DFT results

[RPBE on r2SCAN+rVV10 geometries] a shorted capacitor of polar (Pca21) Hf0.5Zr0.5O2 (001) between W(110) electrodes, 8 cation planes thick, ordered alloy, bcc W strained to fit the film, abrupt single-domain model, polarization counted from cubic fluorite, with 1/2 O removed and 1/2 N added for each outermost cation at its top interface, at the top electrode (remark: the same calculation in r2SCAN+rVV10 missed its lab check; includes any change in the interface's bonding): Φ_n(P away from electrode) − Φ_n(P toward electrode) = 0.29 eV